Calculated properties

When KPtAg [P4/mmm] is calculated with r²SCAN, the calculated VBM–CBM gap is 0.00 eV.
We ran r²SCAN on RuRh₃As₁₂ [R3̄] and found that its calculated VBM–CBM gap is 0.00 eV.